We ran r2SCAN on CoCr₂Rh [I4/mmm, no. 139] and found that its real part of the dielectric function at 633 nm is 3.6 and its absorptive part ε_2 of the complex permittivity for 633 nm light is 28. We ran r2SCAN+U on tetragonal MoO₂ and found that its real part of the dielectric function at 633 nm is 0.35 and its absorptive part ε_2 of the complex permittivity for 633 nm light is 3.4.